DFT results

At the PBEsol level, Na₂Mg₂Si₂O₇ (space group #162) shows a mean electronic dielectric constant ε_∞ of 2.868, a long-wavelength refractive index n_∞ averaged over polarisation directions of 1.693 and a birefringence Δn (n_e − n_o) of 0.012. Experimentally, Na2Mg2Si2O7 (phase not stated) has a refractive index of 1.646 (at 589 nm, middle principal value).

According to PBEsol, LiYSe₂ (space group #156) has an E_f of -1.69 eV/atom.

At the PBEsol level, Al₄NAs₂P (space group #156) shows a c44 of 33.51 GPa, a ν_H of 0.337, a calculated Vickers hardness (empirical relation) of 4.857 GPa, an aggregate compressional wave velocity V_P of 6.259 km/s, a polycrystalline transverse sound velocity of 3.106 km/s and a Debye temperature from elastic constants of 389.9 K.

According to LDA, Ti₆N (space group #162) (biaxially strained by +1% in the (0001) plane) has a D(E) averaged from about 0.2 eV below to about 0.2 eV above E_F of 0.947 states/eV per atom.

According to PBEsol, SrCaSF₂ (space group #107) (superlattice with a 1 + 1 repeat) has an E_f of -3.16 eV/atom.

At the SevenNet-l3i5 (machine-learned potential) level, Cs₃KH₄O₄ (space group #1) shows an E_f of -1.28 eV/atom.

At the SevenNet-l3i5+D3(BJ) (machine-learned potential) level, GdTeF (space group #129) shows a c44 of 39.53 GPa, a ν_H of 0.330, an aggregate compressional wave velocity V_P of 3.974 km/s, a polycrystalline transverse sound velocity of 2.002 km/s and a Debye temperature from elastic constants of 241.2 K.

According to TM, Ta₂CoAl₃ (space group #166) has a D(E) averaged from about 0.2 eV below to about 0.2 eV above E_F of 0.779 states/eV per atom.

At the PBEsol level, ScTiW (space group #74) shows an aggregate compressional wave velocity V_P of 4.564 km/s, a polycrystalline transverse sound velocity of 1.977 km/s and a Debye temperature from elastic constants of 252.1 K.

At the PBEsol level, AuGeBi (space group #156) shows a volume of 23.0 A^3/atom.

At the PET-OMAD-S (machine-learned potential) level, CaLaPb₆ (space group #225) shows a polycrystalline transverse sound velocity of 1.148 km/s and a Debye temperature from elastic constants of 124.7 K.

According to vdW-DF-C09, Mg₄La₂AlInO₂ (space group #139) has a D(E) averaged from about 0.2 eV below to about 0.2 eV above E_F of 0.242 states/eV per atom.